Simulation summary

- α-quartz SiO2 (space group P3221), interstitial O next to interstitial O, charge 0, C1 symmetry: HSE06 at r²SCAN's lattice bond length O-O (at the defect) 1.188 Å